Calculated properties

According to PBEsol, asymmetric high-angle Σ27 GB in fcc Ir (35.4°) with (1 -4 1) and (-11 -4 5) terminating planes and interstitial O (123 sites prescreened with a machine-learned potential, this one at rank 16 from the most stable, 1.06 solute atoms per square nanometre) (remark: not checked against measurements; the solute changed the boundary's structure) has an E_seg relative to the most stable site in bulk Ir (negative if bound) of -1.74 eV.